unsupported (101) thin film of I41/amd anatase TiO2 with a thickness of 6 metal-atom layers, 2×1 cell, bare, doped with 1 Ta for Ti and 1 N for O per 39 Å² cell, dopants in the middle layers
functional: r2SCAN+rVV10
remark: not checked against measurements
minimum Ta–N distance: 1.97 Å
mean bond-vector change far from the dopant atoms: 0.01 Å